Hg2MgY (Fm-3m, cubic) | phonons alone in PBEsol, at 300 K, with spin-orbit coupling | phonon contribution to the electrical resistivity at room temperature, including spin-orbit effects 12.63 μΩ cm | electronic mean free path ℓ at room temperature with spin–orbit interaction 11.5 nm
AlPtIrLi (F-43m, cubic) | phonons alone in PBEsol, at 300 K, with spin-orbit coupling | phonon contribution to the electrical resistivity at room temperature, including spin-orbit effects 2.94 μΩ cm | electronic mean free path ℓ at room temperature with spin–orbit interaction 36.2 nm
NbRe (Pm-3m) | phonons alone in PBEsol, at 300 K, with spin-orbit coupling | phonon contribution to the electrical resistivity at room temperature, including spin-orbit effects 4.70 μΩ cm | electronic mean free path ℓ at room temperature with spin–orbit interaction 37.6 nm